amorphous InGaZnO$_4$ cooled from the melt at 3 K/ps, O atom (bonded to 1 Ga and 2 Zn at 1.80 to 1.95 Å), melt-quench model no. 1, without defects
functional: r²SCAN with semicore states
remark: such values missed their lab check; a learned potential made the glass
nuclear quadrupole coupling constant C_Q of ¹⁷O: 2.78 MHz

reaction Cu(acac)2* → Cu(CH3C(O)CHC(CH2)O)(acac)* + H* on Al-terminated θ-CuAl2(001) precovered with 5.5 C2H5 per nm², 1.83 nm² cell, acac: acetylacetonate
functional: optB88-vdW//rev-vdW-DF2
remark: the same calculation in rev-vdW-DF2 missed its lab check on clean surfaces' barriers; the surface itself rearranges; it may split as it lands; the layer rearranges into a higher form than its reference, and a lower one may exist
activation barrier relative to the adsorbed reactant: 1.11 eV

α-quartz SiO$_2$(0001) with a geminal silanol density of 9.7 nm⁻², etch step (*O)2Si(OH)2 + HCOOH(g) → (*O)Si(OCHO)(OH)2 + *OH (HCOOH breaking the Si-O back bond), lateral cell size: 1.44 nm²
functional: r²SCAN+rVV10
ΔZPE‡ (relative to the adsorbed state): 0.00 eV
change in zero-point energy from the separated reactants to the transition state: 0.05 eV
ΔE$_{ZPE}$ of adsorption into the pre-reaction state: 0.05 eV
ZPE(product) − ZPE(separated reactants): 0.04 eV

indium gallium oxide (amorphous, 3 In per 1 Ga), O atom (bonded to 3 In; 2.98 Å from the defect) at an O vacancy holding one H (charge -1; as H on metal; the missing O was bonded to 3 In and 1 Ga; nearest metals In at 2.0 Å, Ga at 2.1 Å, In at 2.5 Å, In at 3.3 Å and In at 3.6 Å)
functional: LAK on r²SCAN geometries
remark: such values missed their lab check; a learned potential made the glass; it may ionize in a larger cell; metals trap two of the electrons, and in HSE06 such forms are almost never as stable as charge +1; includes a lasting rearrangement of the glass
nuclear quadrupole coupling constant C_Q of ¹⁷O: 5.12 MHz

a-InGaZnO (In:Ga:Zn = 1:1:2), H atom (neighbours Zn at 1.67 Å (which has 4 O), In at 2.19 Å (5 O); nearest O at 2.17 and 2.40 Å) with the most spin in its sphere at interstitial H (charge 0; as H on metal; nearest metals Zn at 1.7 Å, In at 2.2 Å, Zn at 2.4 Å, Zn at 2.6 Å and Zn at 3.2 Å)
functional: r²SCAN
remark: a learned potential made the glass; the structure isn't a minimum in HSE06; this form is never the stable one in HSE06
isotropic hyperfine constant A$_{iso}$ of ¹H: 728 MHz
¹H hyperfine coupling tensor principal component (smallest in magnitude): 724 MHz
intermediate-magnitude principal value of the ¹H hyperfine tensor: 727 MHz
¹H hyperfine interaction along the principal axis of strongest coupling: 731 MHz

gaseous Ga(CH2tBu)Cl2, name: dichloro(neopentyl)gallium
functional: PBE0-D3(BJ)//ωB97X-D3(BJ)
remark: not checked against measurements
first adiabatic ionization energy: 9.30 eV
adiabatic electron affinity E$_{ea}$: 1.16 eV
E(neutral) − E(anion) at the anion's equilibrium geometry: 2.32 eV

the gas-phase reaction AlCl2(OEt) → AlCl2(OH) + C2H4
functional: r²SCAN-D4//PBE0-D3(BJ)
remark: not checked against measurements
Δ‡H at 298 K (one step): 241.0 kJ/mol

O vacancy in amorphous In–Ga–Zn–O with a cation ratio In:Ga:Zn of 1:2:1, averaged over O sites coordinated by 1 In, 1 Ga and 2 Zn
functional: r²SCAN
remark: a learned potential made the glass; not checked against measurements
energy offset from the mean O site, q = +2: -0.14 eV

ion-pair process [InBr$_3$]2(g) + e⁻ → InBr$_3$⁺(g) + InBr$_3$⁻(g) + e⁻
functional: PBE0-D3(BJ)//ωB97X-D3(BJ)
remark: not checked against measurements
thermochemical threshold E$_{th}$(0 K): 8.75 eV

diamond cubic Si [Fd-3m], Ag on Si's site next to interstitial H, charge -1, spin 1/2, about Cs symmetry, nucleus: Si with 4 Si at 2.36 to 2.37 Å, 3.84 Å from the atom with the most spin, mean of 2 alike
functional: DD-PBE0 on HSE06 geometries
remark: not fully relaxed
spin density integrated over the atom's Voronoi cell: 0.033 electrons

entrance-channel complex of the gas-phase CuCl + CH$_3$OH → Cu(CH$_3$O) + HCl protolysis, multiplicity = 1
functional: ωB97X-D3(BJ)
distance between the Cu and Cl atoms whose bond is broken in the reaction: 2.08 angstrom
copper-chlorine bond order from Mayer analysis for the bond that the reaction breaks: 0.96
distance between the H and O atoms whose bond is broken in the reaction: 0.96 angstrom
hydrogen-oxygen bond order from Mayer analysis for the bond that the reaction breaks: 0.95
r_Cu–O (bond formed during the reaction): 1.96 angstrom
Mayer bond order (MBO) of the Cu–O bond created during the reaction: 0.35

gas-phase dissociative electron attachment e⁻ + IrCp(CNMe) → IrCp + CNMe⁻ (as loosely held pieces), CNMe: methyl isocyanide
functional: PBE0-D3(BJ)//ωB97X-D3(BJ)
remark: not checked against measurements; a ground state's spin is unsure
thermochemical threshold E$_{th}$(0 K): 3.42 eV

Ge-Ge bond oxidation by aqueous peracetic acid (Ge cluster model Ge(OH)$_3$-GeH$_3$), stepwise oxidative pathway, 1 M etchant, 3 added explicit waters
functional: ωB97M-V/C-PCM//B3LYP-D4
remark: this method missed its lab check; ωB97M-V's barriers for Ge and SiGe are far above those from measured etch rates
Gibbs free energy barrier at 25 °C (largest rise from the reactants or any preceding minimum): 127.3 kJ/mol
log10(k$_{Eyring}$/s⁻¹) per bond at 25 °C with 1 mol/L etchant: -9.5

a-InGaZnO (In:Ga:Zn = 2:1:3), H atom (neighbours Ga at 1.58 Å (which has 3 O), Zn at 2.05 Å (4 O); nearest O at 2.40 and 2.62 Å) at an O vacancy holding one H (charge +1; as H on metal; the missing O was bonded to 1 In, 2 Ga and 1 Zn; nearest metals Ga at 1.8 Å, Zn at 2.0 Å, Ga at 2.3 Å, In at 2.6 Å and In at 3.3 Å)
functional: HSE06 on r²SCAN geometries
remark: such values missed their lab check, which had only other elements; a learned potential made the glass
²H QCC (C_Q): 0.067 MHz
quadrupolar asymmetry: 0.24

self-trapped holes (a peroxide at charge +2) in amorphous In-Ga-Zn oxide (In:Ga:Zn = 5:1:6), on atoms within a few Å of an O site at the top of the valence band, originally bonded to Zn at 1.87 Å, Zn at 1.87 Å, Zn at 1.93 Å, Fermi level at the conduction band minimum, against the perfect film
functional: HSE
remark: a learned potential made the glass; not checked against measurements, and a related check on crystals missed; one site in one model
energy required to form the defect in charge state +2: 2.85 eV

Cl$_2$-induced oxidation in water of the In–P linkage in an In(OH)$_2$(H$_2$O)–PH$_2$ cluster representing InP, stepwise oxidative pathway, 1 M etchant, 3 added explicit waters
functional: PBE0-D3(BJ)/SMD//B3LYP-D4
remark: this method missed its lab check; the change with temperature is unreliable; rough, as its top isn't a saddle; the metal has fewer neighbors than in many solids, so may react far more easily than its film; the metal may hold too few waters; ωB97M-V's barriers on metals are below measured ones
log10(k$_{Eyring}$/s⁻¹) per bond at 80 °C with 1 mol/L etchant: 11.0

gas-phase reaction Al(C2H5)2(hfac) → Al(CF2C(O)CHC(CF3)O)(C2H5) + CH3CH2F, hfac: hexafluoroacetylacetonate
functional: PBE0-D3(BJ)
remark: not checked against measurements
enthalpy of reaction at 298 K: 111.5 kJ/mol
Δ$_r$S(298 K, 1 bar): 177 J/(mol K)

the reaction cyclo[CH(SiI3)CHCHCHCH]* → cyclo[CH(SiI2)CHCHCHCH]* + I* on Si-terminated IrSi(011) (axes b < a < c)
functional: harmonic transition-state theory on r²SCAN+rVV10//rev-vdW-DF2
remark: the same calculation in rev-vdW-DF2 missed its lab check on barriers
log₁₀ of the forward rate constant k$_f$ (s⁻¹) at 200 °C: 3.6
log₁₀ of the forward rate constant k$_f$ (s⁻¹) at 300 °C: 5.3
log₁₀ of the forward rate constant k$_f$ (s⁻¹) at 400 °C: 6.5
log10 of the reverse reaction rate per site in s⁻¹ at unit coverages and 300 °C: -15.1
log10 of the reaction probability per gas-surface collision at 300 °C: 0.0

gaseous AsMe, name: methylarsenic
functional: ωB97X-D3(BJ)
zero-point vibrational energy: 0.974 eV
lowest harmonic vibrational wavenumber: 607 cm-1
highest vibrational frequency in the harmonic approximation: 3146 cm-1

indium zinc oxide (amorphous, 1 In per 2 Zn), In atom (bonded to 5 O; to 6 O without the defect; 2.56 Å from the defect) at an O vacancy (charge +2; the missing O was bonded to 2 In and 2 Zn; nearest metals In at 2.2 Å, Zn at 2.3 Å, Zn at 2.4 Å, In at 2.6 Å and Zn at 3.4 Å)
functional: r²SCAN
remark: such values missed their lab check, which had only other elements; a learned potential made the glass; includes a lasting rearrangement of the glass
QCC C_Q for In-115: -219 MHz
quadrupolar asymmetry: 0.85

amorphous Al2O3, reaction Al-O + HCl → Al-Cl + H-O of one molecule with one Al-O bond, at one 1.83 Å bond picked as typical, with the attacked Al bonded to 5 O, and the leaving O to 3 Al at angles of 98° and 107° to the bond
functional: r²SCAN on r²SCAN+rVV10 geometries
remark: the same calculation in r2SCAN+rVV10 missed its lab check on reaction energies; a learned potential made the glass; other bonds change too; the search is unsure in glasses with a metal; the molecule falls apart with no barrier; the attacked bond doesn't fully break
reaction energy ΔE referenced to the isolated molecule and the bare glass, negative if favorable: 3.95 eV

transition state for O penetration into the Si-terminated Mo$_3$Si(110) surface, 1.5 oxygen atoms nm⁻², on the path linking the energetically preferred surface and subsurface (to 2.15 Å depth) positions
functional: rev-vdW-DF2
lower of the two O vibrational frequencies perpendicular to the path (host atoms fixed): 384 cm-1
higher of the two O vibrational frequencies perpendicular to the path (host atoms fixed): 684 cm-1

Ru$_3$Al$_2$B$_2$ [No. 65], r²SCAN meta-GGA geometry, axes labelled b, a, c from longest to shortest
functional: PBEsol + Boltzmann transport with a constant relaxation time
remark: the same calculation in r2SCAN missed its lab check on Hall coefficients for a constant mean free path
normal Hall coefficient at 295 K (low field along a, negative for n-type conduction): 1.18 ×10⁻¹⁰ m³/C
ordinary R$_H$ (B ∥ b, B → 0, 295 K): 1.95 ×10⁻¹⁰ m³/C
low-field ordinary R$_H$ (295 K, H ∥ c): 3.73 ×10⁻¹⁰ m³/C
ordinary ⟨R$_H$⟩ (295 K, B → 0, orientation average): 2.28 ×10⁻¹⁰ m³/C

(Mg, V)-codoped w-AlN with Mg on 33.3% and V on 16.7% of cation sites, zero pressure, one Al$_{24}$Mg$_{16}$V$_8$N$_{48}$ SQS, single-domain state
functional: LDA
remark: not checked against measurements; the gap is narrow, which makes responses unsure
31 component of the piezoelectric stress tensor e: -0.58 C/m2
15 component of the piezoelectric stress tensor e: -0.20 C/m2
effective piezoelectric stress coefficient e$_{31}$,f of a clamped film: -2.59 C/m2

AlH2 adsorbed on Al/Sc-terminated Al3Sc(111)
functional: RPBE//rev-vdW-DF2
remark: the same calculation in rev-vdW-DF2 missed its lab check; some starts fell apart, so it may be short-lived
formation energy relative to Al(s) and H$_2$(g): -0.22 eV

dissociative electron attachment to gas-phase HfHCl yielding H⁻ and HfCl
functional: PBE0-D3(BJ)//ωB97X-D3(BJ)
remark: not checked against measurements
thermochemical threshold E$_{th}$(0 K): 2.28 eV

the first transition state in the aqueous cleavage of the Al-F bond of AlF2(H2O)3-F by HF, 3 further explicit waters, etchant at 1 mol/L, a path on which the metal first binds the new group; at this point: Al-F forms and H transfer
functional: ωB97M-V/SMD//B3LYP-D4
Wiberg index of the scissile Al–F bond to the leaving group: 0.49
partial charge on the central Al from IAO population analysis: 1.56 e
IAO charge on the leaving F: -0.69 e
WBI of the forming Al–F bond: 0.13

a shorted capacitor of wurtzite AlN (0001) between Au(111) electrodes, 8 cation planes thick, fcc Au strained to fit the film, abrupt single-domain model, planes counted from the interface that the polarization points away from
functional: r²SCAN+rVV10
remark: not checked against measurements; the electrode is strained by up to 6.6%
average Bader charge of the cations in cation plane 7: 2.41 e
average Bader charge of the cations in cation plane 8: 2.33 e

In-substituted polar orthorhombic HfO$_2$ with In on 6.25% of cation sites and 1.56% of the O sites vacant to compensate it, (001) layer strained biaxially by -2%, random alloy modelled by a single Hf$_{30}$In$_2$O$_{63}$ SQS, no domain walls, long axis as 1 and polarization direction as 3, fluorite taken as the nonpolar reference
functional: LDA
remark: not checked against measurements
substrate-clamped piezoelectric constant d$_{33}$,f in the out-of-plane direction: -1.75 pm/V

Ir (111), bare, reaction Ru(tmm)(CO)3 → Ru(tmm)(CO)2* + CO* (Ru(tmm)(CO)3 = tricarbonyl(trimethylenemethane)ruthenium), 1.02 nm² periodic slab model
functional: RPBE//r²SCAN+rVV10
remark: r2SCAN+rVV10 missed its lab check on barriers
ΔE‡ relative to the separated reactants: -0.46 eV

gas-phase formation of MoH(O)$_2$Cl and Al(CH$_3$)$_2$Cl from MoO$_2$Cl$_2$ and AlH(CH$_3$)$_2$ via ligand exchange
functional: PW6B95-D3(BJ)//ωB97X-D3(BJ)
remark: not checked against measurements; the saddle lies below the separated products
enthalpic barrier at 298 K from infinitely separated reactants along the singlet reaction path: -86.4 kJ/mol

a-InGaZnO (In:Ga:Zn = 2:2:1), Ga atom (neighbours O at 1.80, 1.82, 1.85 and 1.93 Å; nearest metal In at 2.97 Å), melt-quench model no. 1, without defects
functional: LAK ΔSCF on r²SCAN geometries
remark: not checked against measurements; a learned potential made the glass
Ga 2p binding energy relative to the average for gallium in the defect-free film: -0.02 eV